DFT results

When an In atom (neighbours O at 2.07, 2.11, 2.19, 2.27, 2.28 and 2.33 Å; nearest metal Zn at 2.99 Å; 6.43 Å from the defect) at an O vacancy holding one H (charge 0; as H on metal; the missing O was bonded to 1 In, 2 Ga and 1 Zn; nearest metals Ga at 1.8 Å, Zn at 2.1 Å, In at 2.3 Å, Ga at 2.4 Å and In at 3.3 Å) in InGaZnO₄ (amorphous) is calculated with LAK on r²SCAN geometries (remark: not checked against measurements; a learned potential made the glass; it may ionize in a larger cell; the isotropic part lacks core polarization; this form is never the stable one in HSE06), the isotropic ¹¹⁵In hyperfine coupling is 60.0 MHz, the principal ¹¹⁵In hyperfine value (smallest in size) is 58.8 MHz, the principal ¹¹⁵In hyperfine value (middle in size) is 59.1 MHz and the principal ¹¹⁵In hyperfine value (largest in size) is 62.1 MHz. When an In atom (neighbours O at 2.04, 2.06, 2.09 and 2.28 Å; nearest metal Zn at 3.19 Å; 1.94 Å from the defect) at an O vacancy with one H 2.3 Å away (charge 0; as H on metal; the missing O was bonded to 3 In; the metals nearest to the vacant site are In at 1.9 Å, In at 2.1 Å, In at 2.2 Å, In at 2.9 Å and In at 3.3 Å) in a-In-Zn-O (cation ratio In:Zn = 5:1) is calculated with DFT (r2SCAN) (remark: not checked against measurements; a learned potential made the glass; it may ionize in a larger cell; this method's Ga and In couplings were 30 to 70% too small in two measured radicals; the isotropic part lacks core polarization; this form is never the stable one in HSE06), the isotropic ¹¹⁵In hyperfine coupling is 1218 MHz, the principal ¹¹⁵In hyperfine value (smallest in size) is 1170 MHz, the principal ¹¹⁵In hyperfine value (middle in size) is 1174 MHz and the principal ¹¹⁵In hyperfine value (largest in size) is 1310 MHz.